{"formula": "monolayer TiS3 on Zr(10-10)", "xc": "r2SCAN+rVV10", "remark": "the sheet didn't stay whole", "work per unit area to rigidly separate the interface [J m⁻²]": 9.07, "interfacial spacing [angstrom]": 1.16, "work function Φ of the contact [eV]": 3.71, "change in E_vac after adding the 2D layer [eV]": 1.09}
{"formula": "monolayer ZrSe2 on CuZn(110)", "xc": "r2SCAN+rVV10", "work per unit area to rigidly separate the interface [J m⁻²]": 0.807, "interfacial spacing [angstrom]": 2.46, "work function Φ of the contact [eV]": 4.85, "change in E_vac after adding the 2D layer [eV]": 0.134}
{"formula": "single-layer MoTe2 supported on Ti3C2Cl2", "xc": "r2SCAN+rVV10", "work per unit area to rigidly separate the interface [J m⁻²]": 0.263, "interfacial spacing [angstrom]": 3.63, "work function Φ of the contact [eV]": 4.51, "change in E_vac after adding the 2D layer [eV]": 0.0773}
{"formula": "monolayer α-In2Se3 (tetrahedral In down) on TaN(110)", "xc": "r2SCAN+rVV10", "remark": "the sheet didn't stay whole", "work per unit area to rigidly separate the interface [J m⁻²]": 4.43, "interfacial spacing [angstrom]": 2.07, "work function Φ of the contact [eV]": 4.31, "change in E_vac after adding the 2D layer [eV]": 1.14}
{"formula": "monolayer MoTe2 on Sn(101)", "xc": "r2SCAN+rVV10", "work per unit area to rigidly separate the interface [J m⁻²]": 0.410, "interfacial spacing [angstrom]": 3.30, "work function Φ of the contact [eV]": 4.17, "change in E_vac after adding the 2D layer [eV]": 0.0513}
{"formula": "single-layer HfS2 supported on ZrC(100)", "xc": "r2SCAN+rVV10", "work per unit area to rigidly separate the interface [J m⁻²]": 0.648, "interfacial spacing [angstrom]": 2.98, "work function Φ of the contact [eV]": 3.97, "change in E_vac after adding the 2D layer [eV]": 1.09}
{"formula": "single-layer InSe supported on NbS2", "xc": "r2SCAN+rVV10", "work per unit area to rigidly separate the interface [J m⁻²]": 0.259, "interfacial spacing [angstrom]": 3.27, "work function Φ of the contact [eV]": 6.29, "change in E_vac after adding the 2D layer [eV]": -0.422}
{"formula": "single-layer Bi2Te3 supported on V(110)", "xc": "r2SCAN+rVV10", "remark": "the sheet didn't stay whole", "work per unit area to rigidly separate the interface [J m⁻²]": 3.94, "interfacial spacing [angstrom]": 2.12, "work function Φ of the contact [eV]": 4.98, "change in E_vac after adding the 2D layer [eV]": -0.252}
{"formula": "single-layer ZrSe2 supported on Ta(100)", "xc": "r2SCAN+rVV10", "remark": "the sheet didn't stay whole", "work per unit area to rigidly separate the interface [J m⁻²]": 2.85, "interfacial spacing [angstrom]": 1.68, "work function Φ of the contact [eV]": 3.90, "change in E_vac after adding the 2D layer [eV]": 1.32}
{"formula": "monolayer Sb2Te3 on NbSe2", "xc": "r2SCAN+rVV10", "work per unit area to rigidly separate the interface [J m⁻²]": 0.314, "interfacial spacing [angstrom]": 3.33, "work function Φ of the contact [eV]": 5.79, "change in E_vac after adding the 2D layer [eV]": -0.801}
{"formula": "single-layer Sb2Te3 supported on Ga(010)", "xc": "r2SCAN+rVV10", "work per unit area to rigidly separate the interface [J m⁻²]": 0.663, "interfacial spacing [angstrom]": 2.46, "work function Φ of the contact [eV]": 4.88, "change in E_vac after adding the 2D layer [eV]": -0.474}
{"formula": "single-layer HfSe2 supported on NbN(100)", "xc": "r2SCAN+rVV10", "work per unit area to rigidly separate the interface [J m⁻²]": 1.35, "interfacial spacing [angstrom]": 2.72, "work function Φ of the contact [eV]": 3.22, "change in E_vac after adding the 2D layer [eV]": 1.53}
{"formula": "single-layer MoSSe (S side down) supported on Ag(111)", "xc": "r2SCAN+rVV10", "work per unit area to rigidly separate the interface [J m⁻²]": 0.747, "interfacial spacing [angstrom]": 2.66, "work function Φ of the contact [eV]": 4.58, "change in E_vac after adding the 2D layer [eV]": -0.610}
{"formula": "monolayer GeSe on Al(111)", "xc": "r2SCAN+rVV10", "work per unit area to rigidly separate the interface [J m⁻²]": 0.641, "interfacial spacing [angstrom]": 2.93, "work function Φ of the contact [eV]": 4.11, "change in E_vac after adding the 2D layer [eV]": 0.177}
{"formula": "single-layer Bi2Te3 supported on ZrSiTe", "xc": "r2SCAN+rVV10", "work per unit area to rigidly separate the interface [J m⁻²]": 0.301, "interfacial spacing [angstrom]": 3.35, "work function Φ of the contact [eV]": 4.89, "change in E_vac after adding the 2D layer [eV]": 0.00540}
{"formula": "single-layer HfSe2 supported on Co(0001)", "xc": "r2SCAN+rVV10", "work per unit area to rigidly separate the interface [J m⁻²]": 1.04, "interfacial spacing [angstrom]": 2.32, "work function Φ of the contact [eV]": 5.11, "change in E_vac after adding the 2D layer [eV]": -0.307}